Calculated properties

CdCoMnO₄ (Pmmn)
functional: r2SCAN
net magnetization: 0.86 Bohr magnetons per atom

Ru3Rh (P-6m2), -1% biaxial strain in the (0001) plane
functional: PBE
mean atomic volume: 13.7 A^3/atom